First-principles data

| crystal | case | method | remark | result |
|---|---|---|---|---|
| •Ge≡Ge3 defect near the Al2O3/Ge(001) interface | 0.7 Å into the Ge from interface 1, the upper (001) face of Ge against Al2O3, total charge 0, reaction: among the atoms of Ge• + HF, a step that breaks Ge-Ge and O-H and forms Ge-H and Ge-O | HSE06 | one path at one site in one model; not checked against measurements | reaction energy 1.80 eV |
| amorphous InGaZnO4 with a low mass density of 5.53 g cm⁻³ | H atom (neighbours Zn at 1.66 Å (which has 3 O), Zn at 1.68 Å (3 O); nearest O at 2.67 and 2.83 Å) at an O vacancy holding one H (charge +1; as H on metal; the missing O was bonded to 1 In and 2 Zn; nearest metals Zn at 1.5 Å, Zn at 1.6 Å, In at 2.5 Å, Ga at 2.9 Å and Zn at 3.4 Å) | HSE06 on r2SCAN geometries | such values missed their lab check, which had only other elements; a learned potential made the glass | nuclear quadrupole coupling constant C_Q of ²H 0.060 MHz; electric field gradient asymmetry parameter 0.58 |